Computed values

the Ge-Ge + F complex at a regular bond near the nitrided GeO2/Ge(001) interface (depth in Ge = 1.1 Å, relative to interface 2) was studied in HISS (remark: one site in one model; shallow levels aren't counted; the passivant doesn't stay bonded at the defect), where its most stable defect charge state with the Fermi energy at the top of the germanium valence band equals 1 e and its equilibrium charge state at E_F = E_C in Ge equals -1 e.